Calculated properties

Formula & Space group & System & Method & Remark & DOS within ~0.4 eV of E$_{F}$ [states/eV per atom] \\
\hline
SnAl$_{3}$Ga$_{2}$Ba$_{5}$ & P$\bar{6}$m2 & neutral Sn monovacancy (VSn), 44-atom simulation cell & LDA & doubtful & 0.434 \\
Mg6Pt5Au & P2/m & Ca substituting for Mg (next to 2 Au, 4 Mg and 6 Pt), 1 in 12 & PBEsol & - & 0.253 \\
BiAg$_{4}$Ba$_{2}$As$_{3}$ & P$\bar{4}$m2 & neutral Bi on the As site (BiAs) (5-fold site), 30-atom simulation cell & PBEsol & - & 0.279 \\
In$_{4}$Ir$_{4}$Ba$_{3}$ & I$\bar{4}$2m & neutral N interstitial defect ($\mathrm{N_{i}}$), 33-atom simulation cell & r2SCAN+SOC & - & 0.605 \\
Sn$_{2}$Si$_{5}$C$_{6}$Ge & P1 & neutral interstitial Ge ($\mathrm{Ge_{i}}$), 28-atom simulation cell & HSE06 & - & 0.101 \\
Ba2PdZn3Ga4 & P-4m2 & neutral Ba vacancy, 30-atom cell & HSE06 & - & 0.368 \\
ZrNb2P & Cmcm & - & HSEsol & - & 0.354 \\
Sc3ZnO & P63/m & F substituting for O, 1 in 6 & SOGGA11 & - & 0.918 \\
Au$_{2}$Pd$_{7}$ & P$\bar{3}$1m & - & vdW-DF3-opt2 & - & 1.448 \\
InTi$_{2}$S & R3m & substitutional Se on the S site (SeS), substituted fraction x = 1/7 & r2SCAN & - & 0.734 \\
AgNiMg$_{2}$ & Fm$\bar{3}$m & neutral Ag monovacancy (VAg), 32-atom simulation cell & r2SCAN & - & 0.413 \\
Sn$_{4}$ZnRh$_{2}$ & R$\bar{3}$m & - & LDA & - & 0.451 \\